Calculated properties

## a-InGaZnO4 at a low density of 4.75 g/cm³, Ga atom (bonded to 4 O; 3.46 Å from the defect) at an O vacancy (charge +2; the missing O was bonded to 1 In, 1 Ga and 1 Zn; nearest metals Zn at 1.9 Å, In at 2.2 Å, Ga at 2.5 Å, Ga at 3.2 Å and Ga at 3.3 Å)
HSE06 on r2SCAN geometries results
remark: such values missed their lab check; a learned potential made the glass
gallium-71 quadrupolar coupling C_Q: 23.0 MHz

## the reaction Rh(hfac)* + O* → Rh(CF3C(O)CC(CF3)O)* + OH* on Rh(111), hfac: hexafluoroacetylacetonate
harmonic transition-state theory on RPBE//rev-vdW-DF2 results
log10 of the forward rate constant in site⁻¹ s⁻¹ at 200 °C and unit coverages: -6.5
log10 of the forward rate constant in site⁻¹ s⁻¹ at 300 °C and unit coverages: -3.1
log10 of the forward rate constant in site⁻¹ s⁻¹ at 400 °C and unit coverages: -0.7
base-10 logarithm of the per-site reverse rate constant in s⁻¹ at 300 °C and unit coverages: -0.3

## gas-phase reaction Hf(CH3O)(MeCp)2(CH3) + Si(NH2)4 → Hf(MeCp)2(CH3)(NH2) + Si(NH2)3(OCH3), second reactant: a molecular model of an amino group; surface modeled: silicon nitride
PBE0-D3(BJ)//ωB97X-D3(BJ) results
remark: not checked against measurements
molar reaction enthalpy Δ_rH at T = 298 K: 18.2 kJ/mol

## interstitial Li in a bond-switching model of normal-density amorphous SiO2, Fermi level in the centre of the gap
DD-PBE0 on r2SCAN geometries results
remark: not checked against measurements; the glass is a bond-switching model
charge state with the lowest formation energy: 1 e

## gallium zinc oxide (amorphous, 2 Ga per 1 Zn), Zn atom (neighbours O at 1.89, 1.96 and 2.19 Å; nearest metal Ga at 2.52 Å; 4.31 Å from the defect) with the most spin in its sphere at an O vacancy holding one H (charge 0; as H on metal; the missing O was bonded to 3 Ga; nearest metals Ga at 1.5 Å, Ga at 2.0 Å, Ga at 2.7 Å, Zn at 2.8 Å and Zn at 3.4 Å)
HSE06 on r2SCAN geometries results
remark: not checked against measurements; a learned potential made the glass; the isotropic part lacks core polarization; this form is never the stable one in HSE06
Fermi contact term a_iso for ⁶⁷Zn: 545 MHz
principal ⁶⁷Zn HFCC (smallest in magnitude): 531 MHz
⁶⁷Zn hyperfine coupling A_yy (intermediate-magnitude principal value): 533 MHz
⁶⁷Zn hyperfine tensor eigenvalue of greatest magnitude: 569 MHz

## zinc-blende InAs in F-43m, C on As's site, charge -1, no free-carrier scattering, 1e20 defects/cm³
PBEsol (partly with r2SCAN force constants) + T-matrix and Boltzmann transport results
remark: the same calculation in r2SCAN missed its lab check on dopants that give free carriers; the host's gap nearly or wholly closes in this functional
mean rate of pure mass-difference scattering of phonons by defects at 0.5 THz: 0.022 ns⁻¹
mean rate of pure mass-difference scattering of phonons by defects at 1 THz: 0.50 ns⁻¹
mean rate of pure mass-difference scattering of phonons by defects at 1.5 THz: 7.2 ns⁻¹
mean rate of pure mass-difference scattering of phonons by defects at 2 THz: 9.5 ns⁻¹

## θ-CuAl2, Mo-for-Cu substitution
RPBE results
remark: not checked against measurements
lowest principal value of the force dipole tensor (positive when it dilates the crystal): 4.4 eV
intermediate eigenvalue of the elastic dipole tensor (positive for lattice expansion): 5.5 eV
P_1 (elastic dipole principal values ordered P_1 ≥ P_2 ≥ P_3, positive for dilatation of the crystal): 5.5 eV

## gas-phase reaction e + CF2Br → CF2 + Br⁺ + 2e
CCSD(T)//ωB97X-D3(BJ) results
remark: not checked against measurements
thermodynamic threshold energy at 0 K: 12.98 eV

## polar o-HfO2 with 12.5% of the cations replaced by Sc and 3.12% of the O sites left vacant as compensation, (001) growth plane, -2% biaxial strain, disorder represented by a single quasi-random Hf28Sc4O62 supercell
r2SCAN+rVV10 results
remark: not checked against measurements
lattice parameter a: 5.100 angstrom
unit-cell dimension along the b axis: 4.929 angstrom
c-axis lattice constant: 5.122 angstrom

## gas-phase reaction Ru(C2H5)Cp(CO) + Si(OH)3(Si(OH)3) → Ru(Si(OH)3)2(C2H5)Cp(CO), second reactant: a molecular model of an oxygen vacancy, which is an Si-Si bond; surface modeled: silica
ωB97X-D3(BJ) results
298 K reaction entropy at 1 bar: -224.6 J/(mol K)
zero-point energy correction to the reaction enthalpy: 18.7 kJ/mol

## diamond cubic Si, substitutional In impurity, charge 0, spin 1/2, about Cs symmetry, nucleus: Si with 3 Si at 2.33 to 2.35 Å and 1 In at 2.53 Å, 4.13 Å from the atom with the most spin, mean of 2 alike
PBEsol on HSE06 geometries results
remark: the cell is far too small for this state
site spin magnetisation (Voronoi-cell integration): 0.019 electrons

## pseudomorphic vanadium on nickel (111), 1 ML
r2SCAN+rVV10 results
work function: 5.75 eV
d_min(first layer–Ni_sub): 2.52 angstrom
first-layer Bader charge per atom: 0.29 e
size of the outermost atomic layer's Hirshfeld spin moment, per atom: 0.08 μB
top-layer d-band centroid relative to the Fermi energy: 0.63 eV

## Si(OH)3-SiH3 + HO2⁻ reaction in water (Si–Si bond oxidation, silicon cluster model), no extra waters treated explicitly, 1 molar etchant, oxidation in multiple steps
LC-ωPBE-D3(BJ)/SMD//B3LYP-D4 results
remark: this method missed its lab check; with so few waters the separated reactants lie too high, so the etchant seems too reactive
overall free-energy barrier ΔG‡ (25 °C, largest climb from the reactants or any earlier minimum): 44.3 kJ/mol
log10 of the pseudo-first-order Eyring rate constant per bond in s⁻¹ at 25 °C and 1 mol/L etchant: 5.0

## an isolated pair of neutral Ti and Ta atoms, lowest electronic state found, relative to the separate atoms
scalar-relativistic ωB97M-V results
remark: not checked against measurements
interatomic potential at 0.7 Å: 631.2 eV
interatomic potential at 0.8 Å: 364.3 eV
interatomic potential at 0.9 Å: 214.4 eV

## MFM capacitor at 0 V (ferroelectric: tetragonal P4mm BaTiO3 (001), both electrodes: Pt (001)), 17 cation planes thick, ending in TiO2, fcc Pt strained to fit the film, abrupt single-domain model
PBEsol on r2SCAN+rVV10 geometries results
remark: the same calculation in r2SCAN+rVV10 missed its lab check; carriers spilled into the film in r2SCAN+rVV10, so barriers and fields reflect a pinned band edge, not the interface; includes any change in the interface's bonding
Φ_n(P away from electrode) − Φ_n(P toward electrode): 0.52 eV

## hydroxylated MgO(111), with 13.1 bridging OH per nm², etch step *Mg + *OH + HBr(g) → *Mg-Br + H2O(g) (HBr turning OH into H2O), 0.91 nm² surface cell
r2SCAN+rVV10 results
position of the slab's highest filled level prior to reaction, with the vacuum level set to zero: -3.82 eV
vacuum-referenced lowest unoccupied eigenvalue of the slab prior to the step: -0.59 eV
vacuum-aligned highest occupied level of the product slab, free of gaseous products: -5.20 eV
position of the slab's lowest empty electronic level after the step and loss of any gaseous product (vacuum level set to zero): -1.94 eV